Calculated properties

Compound  Space group  experimental value  Functional  E_f [eV/atom]
wurtzite GaAs  P63mc  GaAs (F-43m): formation enthalpy = -71 kJ/mol (298 K)  r2SCAN+rVV10  -0.4
LaNiInRuO6  P2/c  -  r2SCAN+U  -2.0